First-principles data

According to r²SCAN+rVV10 on r²SCAN geometries, (111) cleavage through a layer of substitutional P on Al sites in aluminium [Fm-3m] (P areal density 3.63 nm⁻², i.e. 1 per 4 in-plane primitive cells, uncharged cell, interlayer spacing 2.30 Å at the cut) (remark: not checked against measurements) has a rigid ΔW_sep per P atom (doped minus pure crystal) of -0.33 eV, a maximum traction under rigid separation (estimated at the r2SCAN peak-traction opening) of 12.2 GPa and an estimated change in peak cohesive stress (σ_max − σ_max,pure)/σ_max,pure at the r2SCAN peak-traction opening of -12.9 %.
According to DFT (r2SCAN), (111) cleavage through a layer of substitutional P on Cu sites in copper [Fm-3m] (P areal density 4.52 nm⁻², i.e. 1 per 4 in-plane primitive cells, uncharged cell, interlayer spacing 2.06 Å at the cut) (remark: not checked against measurements) has a rigid ΔW_sep per P atom (doped minus pure crystal) of -0.95 eV, a maximum traction under rigid separation of 18.0 GPa and a peak traction change Δσ_max/σ_max,0 relative to the pure crystal of -18.9 %.
According to DFT (r2SCAN), (100) cleavage through a layer of substitutional P on Si sites in elemental silicon [Fd-3m] (P areal density 1.69 nm⁻², i.e. 1 per 4 in-plane primitive cells, uncharged cell, interlayer spacing 1.36 Å at the cut) (remark: not checked against measurements) has a rigid ΔW_sep per P atom (doped minus pure crystal) of -1.81 eV, a maximum traction under rigid separation of 31.9 GPa and a peak traction change Δσ_max/σ_max,0 relative to the pure crystal of -5.4 %.
At the DFT (r2SCAN) level, (0001) cleavage through a layer of substitutional P on Ru sites in elemental ruthenium [P63/mmc] (P areal density 3.95 nm⁻², i.e. 1 per 4 in-plane primitive cells, uncharged cell, interlayer spacing 2.13 Å at the cut) (remark: not checked against measurements) shows a rigid ΔW_sep per P atom (doped minus pure crystal) of -1.83 eV, a maximum traction under rigid separation of 32.9 GPa and a peak traction change Δσ_max/σ_max,0 relative to the pure crystal of -16.9 %.